DFT results

Task: estimate the WC result for the (0001) face of scandium(III) oxide (Sc2O3) (space group R-3c, rhombohedral) (9.6 Å film) (remark: doubtful: it includes the strain energy of another functional's geometry).
Answer: surface energy 1.20 J/m2

Task: estimate the r2SCAN+rVV10 result for the (10-10) face of CoPd (space group R-3m, rhombohedral) (3.9 Å film) (remark: doubtful: it includes the strain energy of another functional's geometry).
Answer: surface energy 2.04 J/m2

Task: estimate the GGA-PBEsol result for the (11-20) surface of Ta2GaC MAX phase (space group P63/mmc) (7.7 Å film).
Answer: surface energy 2.94 J/m2

Task: estimate the GGA-PBEsol result for the (010) surface of Ta2O5 (space group Cmmm) (19.5 Å film).
Answer: surface energy 0.75 J/m2

Q: What does revPBE give for the (11-20) surface of Ge3C (space group P-6m2) (5.5 Å film) (remark: doubtful: it includes the strain energy of another functional's geometry)?
A: The surface energy is 0.06 J/m2.

Task: estimate the r2SCAN meta-GGA result for the (100) face of MgCoO2 (space group Pmn21, orthorhombic) (9.8 Å film) (remark: not the ground state; doubtful: it includes the strain energy of another functional's geometry).
Answer: surface energy 1.33 J/m2

Q: What does r2SCAN meta-GGA give for the (001) face of Hf2TiC3 (space group Immm, orthorhombic) (14.3 Å film) (remark: doubtful: it includes the strain energy of another functional's geometry)?
A: The surface energy is 3.82 J/m2.

Task: estimate the revPBE result for the (100) face of TiTaSiGe (space group Pmn21, orthorhombic) (3.5 Å film) (remark: doubtful: it includes the strain energy of another functional's geometry).
Answer: surface energy 1.55 J/m2

Task: estimate the PET-OMat-S (machine-learned potential) result for the (010) face of Rb2Pd3Se4 (space group Fddd, orthorhombic) (8.5 Å film).
Answer: surface energy 0.62 J/m2

Q: What does GGA-PBEsol give for the (110) face of Ti3Co2NiSi3 (space group Amm2, orthorhombic) (3.5 Å film)?
A: The surface energy is 2.60 J/m2.

Q: What does MACE-MPA-0 (machine-learned potential) give for the (10-10) face of Hg3Zn2CdS3Se3 (space group P31m, trigonal) (18.5 Å film)?
A: The surface energy is 0.18 J/m2.

Task: estimate the MACE-MPA-0 (machine-learned potential) result for the (11-20) face of PtCoSi4 (space group R-3m, rhombohedral) (7.7 Å film).
Answer: surface energy 1.35 J/m2

Task: estimate the GGA-PBEsol result for the (0001) face of alpha-quartz germanium oxide (7.6 Å film).
Answer: surface energy 0.85 J/m2

Task: estimate the PET-OMat-S (machine-learned potential) result for the (11-20) surface of NbS (space group P-6m2) (8.2 Å film).
Answer: surface energy 1.06 J/m2

Q: What does GGA-PBEsol give for the (100) face of ThRhSi3 (space group I4mm, tetragonal) (8.5 Å film)?
A: The surface energy is 1.46 J/m2.

Task: estimate the SevenNet-0 (machine-learned potential) result for the (110) face of L10-ordered MnGa (5.6 Å film).
Answer: surface energy 1.30 J/m2

Q: What does GGA-PBE give for the (010) face of LuRuB4 (space group Pbam, orthorhombic) (17.1 Å film)?
A: The surface energy is 2.90 J/m2.

Q: What does GGA-PBEsol give for the (0001) face of Ga13C2 (space group R-3m, rhombohedral) (11.9 Å film)?
A: The surface energy is 1.16 J/m2.

Q: What does MACE-MPA-0 (machine-learned potential) give for the (100) face of PtPdSi2 (space group Pmn21, orthorhombic) (3.6 Å film)?
A: The surface energy is 1.11 J/m2.

Task: estimate the MACE-MPA-0 (machine-learned potential) result for the (001) face of Pt3Au (space group C2/c, monoclinic) (6.9 Å film).
Answer: surface energy 1.29 J/m2

Task: estimate the GGA-PBE result for the (010) face of NbW2Mo (space group Imm2, orthorhombic) (6.8 Å film).
Answer: surface energy 3.03 J/m2

Experiment gives Mg (P63/mmc) a mean surface energy of 0.79 J/m².
Task: estimate the r2SCAN meta-GGA result for the (311) face of face-centered cubic magnesium metal (9.5 Å film).
Answer: surface energy 0.81 J/m2

Q: What does PET-MAD-S 1.6 (machine-learned potential) give for the (11-20) face of ordered Mg0.4Zn0.6S (space group R3m, rhombohedral) (3.9 Å film)?
A: The surface energy is 0.48 J/m2.

Task: estimate the GGA-PBE result for the (10-10) face of AuCu3Sn4 (space group P-3m1, trigonal) (7.4 Å film).
Answer: surface energy 0.70 J/m2

Q: What does GGA-PBE give for the (010) face of Ga2Al2P3As (space group Cm, monoclinic) (5.9 Å film)?
A: The surface energy is 0.72 J/m2.

Q: What does PET-OMAD-S (machine-learned potential) give for the (0001) face of phenacite-type germanium(IV) nitride (4.6 Å film)?
A: The surface energy is 2.17 J/m2.

Task: estimate the EAM (force field) result for the (100) face of D022 tantalum trialuminide (11.5 Å film).
Answer: surface energy 1.05 J/m2

Task: estimate the vdW-DF-C09 result for the (110) surface of zinc-blende InSb (space group F-43m) (13.8 Å film).
Answer: surface energy 0.54 J/m2

When TaC (phase not stated) is measured, the mean surface energy is 1.29 J/m² (1373 K).
Task: estimate the RPBE result for the (110) face of rocksalt tantalum monocarbide (11.0 Å film) (remark: doubtful: it includes the strain energy of another functional's geometry).
Answer: surface energy 2.97 J/m2

Q: What does vdW-DF-cx give for the (001) face of Ni3Al4 (space group C2/m, monoclinic) (13.6 Å film)?
A: The surface energy is 1.85 J/m2.

Q: What does GGA-PBE give for the (110) surface of inverse Heusler Mn2RuSi (space group F-43m) (4.1 Å film)?
A: The surface energy is 2.27 J/m2.

Task: estimate the GGA-PBEsol result for the (11-20) face of SnGe2SeTe2 (space group P3m1, trigonal) (4.2 Å film) (remark: doubtful: it includes the strain energy of another functional's geometry).
Answer: surface energy 0.31 J/m2